Simulation summary

compound & space group & case & theory & average DOS within approximately ±0.2 eV of the Fermi level [states/eV per atom] \\
\hline
Nb1 S2 & P63/mmc, no. 194 & 2D sheet, 4 layers thick & LDA+SOC & 0.844 \\
B1 TiC(001) slab & - & 12.9 Å thick & revPBE & 0.142 \\